Compound & Symmetry & System & Method & Remark & Result \\
\hline
Hf2TiV2S10 & P-3m1 & point defect Bi_V, substitution level 1/6 & r²SCAN+rVV10 & - & net spin moment of the cell 4.003 μB \\
Cs3MnH5 & I4/mcm & Rb substituting for Cs (8-fold site), 1 in 12 & r²SCAN+rVV10 & - & net spin moment of the cell 20 μB; largest spin moment on one atom 3.687 μB \\
β-Ni2P2O7 & - & point defect V_O^0 (site 3 of 3), supercell of 33 atoms & r2SCAN meta-GGA & not the ground state & net spin moment of the cell 12 μB; largest spin moment on one atom 1.742 μB \\
HfO2 & P42/nmc & point defect Bi_Hf, substitution level 1/16 & GGA-PBEsol & - & net spin moment of the cell 1 μB; largest spin moment on one atom 0.144 μB \\
Cd5B3O9F & Cm & point defect V_Cd^0 (next to 6 O), supercell of 36 atoms & optB88-vdW & - & net spin moment of the cell 1.999 μB; largest spin moment on one atom 0.174 μB \\
LaIrH6 & R-3m & point defect Hf_La, substitution level 1/4 & DSH & doubtful & net spin moment of the cell 0.250 μB; largest spin moment on one atom 0.129 μB \\
Ba2FeNbO6 & Fm-3m & point defect Sn_Nb, substitution level 1/4 & r2SCAN meta-GGA & not the ground state & net spin moment of the cell 19 μB; largest spin moment on one atom 4.118 μB \\
Ca2Ta2O7 & C2/m & point defect Hf_Ta, substitution level 1/6 & GGA-PBEsol & - & net spin moment of the cell 0.990 μB; largest spin moment on one atom 0.246 μB \\
InScO3 & R3m & point defect V_Sc^0, supercell of 35 atoms & GGA-PBEsol & - & net spin moment of the cell 2.999 μB; largest spin moment on one atom 0.411 μB \\
Hf3CrAl2C2 & P3m1 & point defect V_Al^0 (12-fold site), supercell of 32 atoms & HSE06 hybrid DFT & - & net spin moment of the cell 8.059 μB; largest spin moment on one atom 2.457 μB \\
ordered Ga0.75Al0.25P0.75Sb0.25 & P3m1 & point defect Ni_Ga (site 2 of 6), substitution level 1/18 & GGA-PBEsol & doubtful: the cell isn't fully relaxed & net spin moment of the cell 0.254 μB; largest spin moment on one atom 0.106 μB \\
Zn4HfSnO8 & P2/m & point defect N_O (next to 2 Sn and 2 Zn), substitution level 1/16 & r²SCAN+D3(BJ)-ATM & - & net spin moment of the cell 1 μB; largest spin moment on one atom 0.551 μB \\
CaMgGe & P4/nmm & P substituting for Ge, 1 in 8 & r²SCAN+D3(BJ) & doubtful: the moment doesn't fit the electron count, so bands are partly filled on this k-mesh & net spin moment of the cell 0.898 μB; largest spin moment on one atom 0.057 μB \\
wurtz-stannite AgCd2GaS4 & - & point defect Pt_Ag, substitution level 1/4 & GGA-PBEsol & - & net spin moment of the cell 1 μB; largest spin moment on one atom 0.384 μB \\
SiSe2 & P21/c & Sb substituting for Se (site 2 of 4), 1 in 16 & optB86b-vdW & - & net spin moment of the cell 1 μB; largest spin moment on one atom 0.289 μB \\
hexagonal ZnSe & - & point defect Sb_Se, substitution level 1/18 & GGA-PBEsol & doubtful & net spin moment of the cell 0.500 μB; largest spin moment on one atom 0.099 μB \\
InGa5P2As4 & Pmm2 & neutral As vacancy (site 4 of 4), 24-atom cell & HSE06 hybrid DFT & doubtful & net spin moment of the cell 0.250 μB; largest spin moment on one atom 0.037 μB \\
chalcopyrite AgGaSe2 & I-42d & point defect Te_Ga, 25% Te doping & TASK & - & net spin moment of the cell 1 μB; largest spin moment on one atom 0.255 μB \\
Pb3Zr2TiO9 & Cm & Bi substituting for Pb (7-fold site), 1 in 9 & SCAN+rVV10 & doubtful: the moment doesn't fit the electron count, so bands are partly filled on this k-mesh & net spin moment of the cell 0.775 μB; largest spin moment on one atom 0.455 μB \\
InAl2NP2 & Imm2 & Sn substituting for In, 1 in 5 & HLE17 & - & net spin moment of the cell 0.922 μB; largest spin moment on one atom 0.152 μB \\
BrCl & Cmcm & point defect V_Cl^0, supercell of 32 atoms & rev-vdW-DF2 & - & net spin moment of the cell 0.993 μB; largest spin moment on one atom 0.143 μB \\
Ca2ScOsO6 & P21/c & Y substituting for Sc, 1 in 4 & GGA-PBEsol & not the ground state; doubtful & net spin moment of the cell 11.79 μB \\
Cd3SSe2 & Cc & As substituting for S, 1 in 6 & GGA-PBEsol & doubtful: the moment doesn't fit the electron count, so bands are partly filled on this k-mesh & net spin moment of the cell 0.528 μB; largest spin moment on one atom 0.128 μB \\
ε-InSe & P-6m2 & point defect Ta_Se (site 2 of 2), substitution level 1/16 & rVV10 & doubtful: the moment doesn't fit the electron count, so bands are partly filled on this k-mesh & net spin moment of the cell 0.778 μB; largest spin moment on one atom 0.120 μB \\
Cu6ZnO8 & Fm-3m & point defect Mn_Zn, substitution level 1/4 & r²SCAN+rVV10 & doubtful & net spin moment of the cell 6.299 μB \\
calcium titanate-type MgAl2O4 & - & point defect Ti_Mg, substitution level 1/6 & GGA-PBEsol & - & net spin moment of the cell 1.996 μB; largest spin moment on one atom 1.363 μB \\
La4Ni3O8 & Fmmm & point defect Cl_O (site 1 of 3), substitution level 1/16 & GGA-PBEsol & doubtful: the cells may be in different spin or electronic states, so their differences needn't come from the stated change & net spin moment of the cell 1.864 μB \\
LiLa2RuO6 & C2/m & Co substituting for Ru, 1 in 4 & GGA-PBEsol & not the ground state; doubtful: the moment doesn't fit the electron count, so bands are partly filled on this k-mesh & net spin moment of the cell 8.866 μB; largest spin moment on one atom 1.374 μB \\
InAl7As8 & Pmm2 & neutral As vacancy (site 5 of 6), 32-atom cell & LMBJ & doubtful: the moment doesn't fit the electron count, so bands are partly filled on this k-mesh & net spin moment of the cell 0.779 μB; largest spin moment on one atom 0.050 μB \\
ordered MoSe1.5Te0.5 & R3m & point defect Mo_Te^0, supercell of 24 atoms & DFT-LDA & - & net spin moment of the cell 1.998 μB; largest spin moment on one atom 1.532 μB \\
BeZnS2 & P-4m2 & point defect P_S, substitution level 1/16 & r²SCAN+D3(BJ)-ATM & - & net spin moment of the cell 1 μB; largest spin moment on one atom 0.288 μB \\
ScNiF5 & C2/c & point defect F_i^0, supercell of 28 atoms & r²SCAN+rVV10 & not the ground state & net spin moment of the cell 9 μB; largest spin moment on one atom 2.000 μB \\